Computed values

Formula; Symmetry; System; Functional; Result; expt.
Ge3Si3N8; C2; -; SevenNet-l3i5 (machine-learned potential); "shear modulus (Hill average) 119.0 GPa; Young's modulus (Hill average) 300.6 GPa; Poisson's ratio (Hill average) 0.263; Vickers hardness (empirical estimate) 17.98 GPa; longitudinal speed of sound in a polycrystal 8.948 km/s; transverse speed of sound in a polycrystal 5.076 km/s"; -
CuCoNi2; P-6m2; -; PET-OMat-S (machine-learned potential); "shear modulus (Hill average) 76.85 GPa; Young's modulus (Hill average) 202.0 GPa; elastic constant C11 301.9 GPa; elastic constant C12 141.0 GPa; elastic constant C13 103.7 GPa; elastic constant C33 330.9 GPa"; -
HfTiIr2Si4; Pm; -; PET-MAD-S 1.6 (machine-learned potential); "shear modulus (Hill average) 43.82 GPa; Young's modulus (Hill average) 117.9 GPa"; -
ScBiAlInO₆; R3, #146; -; SevenNet-0 (machine-learned potential); "shear modulus (Hill average) 52.12 GPa; Young's modulus (Hill average) 136.3 GPa; elastic constant C11 229.4 GPa; elastic constant C12 96.69 GPa; elastic constant C13 61.61 GPa; elastic constant C33 181.1 GPa"; -
Na₃CuCl₄; P-43m, #215; -; PBE; "shear modulus (Hill average) 4.24 GPa; Young's modulus (Hill average) 11.96 GPa; elastic constant C11 25.05 GPa; elastic constant C12 20.24 GPa; elastic constant C44 6.21 GPa"; -
IrCo₃Si₄; R3, #146; -; PBE; "shear modulus (Hill average) 96.62 GPa; Young's modulus (Hill average) 253.6 GPa; elastic constant C11 347.5 GPa; elastic constant C12 159.4 GPa; elastic constant C13 156.0 GPa; elastic constant C33 391.6 GPa"; -
Sr2HfCrO6; P4/mmm; -; PET-OMat-S (machine-learned potential); "shear modulus (Hill average) 92.46 GPa; Young's modulus (Hill average) 231.9 GPa; elastic constant C11 272.1 GPa; elastic constant C12 111.6 GPa; elastic constant C13 78.78 GPa; elastic constant C33 334.1 GPa"; -
rock-salt AlAs; -; -; MACE-MPA-0 (machine-learned potential); "shear modulus (Hill average) 38.17 GPa; Young's modulus (Hill average) 99.14 GPa; energy relative to the Pa-3 structure 123.8 meV/atom; Poisson's ratio (Hill average) 0.298; longitudinal speed of sound in a polycrystal 5.369 km/s; transverse speed of sound in a polycrystal 2.878 km/s"; AlAs (F-43m): shear modulus 42.4 GPa, Young's modulus 116 GPa, Poisson's ratio 0.27, longitudinal speed of sound 5.7 km/s (approximate, derived from GaAs/AlAs superlattice line frequencies with elastic model, along growth axis, Raman folded acoustic phonons)
ordered AlAs₀.₅Sb₀.₅; P4/mmm, #123; in the unit cell of Al₂PSb; PET-MAD-S 1.6 (machine-learned potential); "shear modulus (Hill average) 39.22 GPa; Young's modulus (Hill average) 102.7 GPa; elastic constant C11 141.0 GPa; elastic constant C12 86.21 GPa; elastic constant C13 41.72 GPa; elastic constant C33 183.9 GPa"; -
AgGaSeTe; I2₁2₁2₁, #24; -; PBEsol; "shear modulus (Hill average) 17.68 GPa; Young's modulus (Hill average) 47.74 GPa"; -
Co₆PdNi; Pm, #6; -; PET-OMat-S (machine-learned potential); "shear modulus (Hill average) 91.03 GPa; Young's modulus (Hill average) 230.8 GPa; Poisson's ratio (Hill average) 0.268; longitudinal speed of sound in a polycrystal 5.534 km/s; transverse speed of sound in a polycrystal 3.117 km/s; elastic Debye temperature 457.5 K"; -
ZrSSe; R3m; -; PET-OMat-S (machine-learned potential); "shear modulus (Hill average) 23.88 GPa; Young's modulus (Hill average) 59.63 GPa; elastic constant C11 76.22 GPa; elastic constant C12 23.58 GPa; elastic constant C13 19.67 GPa; elastic constant C33 77.65 GPa"; -